Ba2Pd3In4Sn (P-4m2) by r²SCAN -> width of the photon-energy range with hyperbolic dispersion 0.00 eV, ⟨ε_2^inter⟩ (800–2500 nm) 39
Co1 Cr1 La2 O6 (P2₁/c, monoclinic) by r²SCAN+U shifted to the HSE06 gap -> refractive index n for 589 nm light polarised normal to (001) 2.37, RI at 589 nm (along b) 2.37, n (E ∥ a, λ = 589 nm) 2.40
Ag1 In4 Ni1 (P4/mmm, tetragonal) by r²SCAN -> C11 117 GPa, C12 52.0 GPa, C13 55.6 GPa, C33 100 GPa, C44 33.2 GPa, C66 32.7 GPa
Co2 In4 Sn1 Zr4 (P2/m, monoclinic) by r²SCAN -> mean Bader effective charge Q_B of Zr 1.28 e, mean Bader effective charge Q_B of Co -1.22 e, mean Bader effective charge Q_B of In -0.51 e, mean Bader effective charge Q_B of Sn -0.65 e